We ran r2SCAN meta-GGA on La2Cu2Au3 (Cmcm) and found that its electron occupation of the 5d subshell per gold atom is 9.6 and its occupied Au 5d band center relative to the Fermi level is -5.12 eV.
We ran r2SCAN+rVV10 on Y4AgTe2Se (P2/m) and found that its minimum Ag–Y interatomic distance is 2.90 angstrom, its minimum Y–Se interatomic distance is 2.91 angstrom and its minimum Y–Te interatomic distance is 3.09 angstrom.
We ran r2SCAN meta-GGA on NaV5S8 (Cm) and found that its effective density of states in the valence band at room temperature is 1e+20 cm⁻³, its ΔE to next VB (same spin) is 0.02 eV and its energy offset to the valence-band maximum of the other spin channel is 0.03 eV.
We ran r2SCAN meta-GGA on RhSbTe (#198) and found that its heat of formation is -0.56 eV per atom.
When V4ZnC2S (P-6m2) is calculated with r2SCAN meta-GGA, the ρ × λ (worst axis) is 14.0 ×10⁻¹⁶ Ω m².
We ran r2SCAN meta-GGA on MgPtIn (P-62m) and found that its interband part of Im ε(ω) at a photon energy of 0.5 eV is 67, its interband part of Im ε(ω) at a photon energy of 0.75 eV is 91, its interband part of Im ε(ω) at a photon energy of 1 eV is 77, its interband part of Im ε(ω) at a photon energy of 1.25 eV is 41, its interband part of Im ε(ω) at a photon energy of 1.5 eV is 27 and its interband part of Im ε(ω) at a photon energy of 2 eV is 15.
We ran r2SCAN meta-GGA on GeNi6V (#123) and found that its ħω_p is 2.55 eV, its rms electron group velocity at E_F is 2.02 ×10⁵ m/s, its interconnect figure of merit ρλ is 17.0 ×10⁻¹⁶ Ω m², its minimum plasma frequency is 2.41 eV, its largest principal plasma frequency is 2.62 eV and its electrical resistivity times electron mean free path (ρ·λ) for transport along the best axis is 15.9 ×10⁻¹⁶ Ω m².
We ran r2SCAN+rVV10 on La6Sb2As3Se (C2/m) and found that its bare intraband plasma frequency ħω_p is 2.71 eV, its lowest unscreened intraband plasma energy over electric-field directions is 2.59 eV, its lowest plasmon frequency is 0.78 eV, its energy width of the transparent range above the plasmon is 0.25 eV, its α_s (opaque sample) is 67 % and its visible light transmittance of a 10 nm film is 47 %.